* a 2-atom Nb cluster on monolayer MoTe2, unreacted with the surface: rev-vdW-DF2 (remark: the same calculation in r2SCAN+rVV10 missed its lab check; rests on an intact structure that is metastable against reacting with the surface; the heaped form may be barely stable, or a saddle; the flat form isn't level) energy of the heaped or upright form less the flat-lying form 0.72 eV
* 5-atom Nb cluster on the β-Si₃N₄(10-10) surface terminated by 4.5 NH₂ and 4.5 NH per nm², unreacted with the surface: rev-vdW-DF2 (remark: the same calculation in r2SCAN+rVV10 missed its lab check; rests on an intact structure that is metastable against reacting with the surface; the flat form isn't level) energy of the heaped or upright form less the flat-lying form -1.48 eV